rVV10 predicts that C9H5N (space group No. 2) (under biaxial strain of -0.75% in the (001) plane) has a reciprocal of the direction-averaged inverse hole effective mass of 3.333 m₀, a strain energy of 0.076 meV per atom and an average of the two in-plane principal stresses (tension taken as positive) of -0.162 GPa.
rev-vdW-DF2 gives Al3InB2N6 (space group No. 156) (10 GPa) a reciprocal of the direction-averaged inverse hole effective mass of 1.005 m₀.
DFT-PBEsol predicts that CdCaOS (space group No. 186) (uniaxial [0001] strain of +0.5%) has a reciprocal of the direction-averaged inverse hole effective mass of 0.496 m₀, a strain energy of 0.106 meV per atom and a stress along the uniaxial loading direction (positive for tension) of 0.391 GPa.
HSE06+D3 gives C13H6F3I2N (space group No. 19) (remark: doubtful) a reciprocal of the direction-averaged inverse hole effective mass of 5.273 m₀.
DFT-PBEsol predicts that magnesium cadmium zinc telluride (MgCd4Zn2Te7) (space group No. 44) (uniaxial [100] strain of +1%) has a reciprocal of the direction-averaged inverse hole effective mass of 0.198 m₀, a strain energy of 0.388 meV per atom and a stress along the uniaxial loading direction (positive for tension) of 0.437 GPa.
DFT-PBEsol gives K4InBrCl4 (space group Cm) a reciprocal of the direction-averaged inverse hole effective mass of 0.875 m₀.
r2SCAN+D3(BJ) gives C26H8F4N4S2 (space group No. 14) (1.5 GPa) a reciprocal of the direction-averaged inverse hole effective mass of 2.477 m₀.
DFT-PBEsol gives SbScO3 (space group No. 160) a reciprocal of the direction-averaged inverse hole effective mass of 1.667 m₀.
DFT-r2SCAN gives lead cadmium sulfide (PbCd4S5) (space group No. 160) a reciprocal of the direction-averaged inverse hole effective mass of 1.221 m₀.
GLLB-SC gives anticotunnite Li2O (under biaxial strain of +1.5% in the (100) plane) a reciprocal of the direction-averaged inverse hole effective mass of 1.968 m₀.
GAM gives SeO2 (space group No. 26) (under biaxial strain of +1% in the (010) plane) a reciprocal of the direction-averaged inverse hole effective mass of 1.943 m₀ and a median photon energy hν for optical transitions of 6.908 eV.
DFT-r2SCAN gives Mg4Hg2S2Te3Se (space group No. 8) a reciprocal of the direction-averaged inverse hole effective mass of 0.248 m₀.
r2SCAN+rVV10 predicts that C4H4TlI3N2 (space group No. 2) (remark: doubtful) has a reciprocal of the direction-averaged inverse hole effective mass of 2.872 m₀.
HSE06+D3 gives C14H12Cl6Si2 (space group No. 2) (under biaxial strain of +1.5% in the (001) plane) (remark: doubtful) a reciprocal of the direction-averaged inverse hole effective mass of 4.939 m₀.
DFT-r2SCAN predicts that Ga2Cu2SiGeSe8 (space group No. 5) has a reciprocal of the direction-averaged inverse hole effective mass of 0.416 m₀.
rVV10 gives C8H10P2 (space group No. 14) (4 GPa) (remark: doubtful) a reciprocal of the direction-averaged inverse hole effective mass of 2.247 m₀.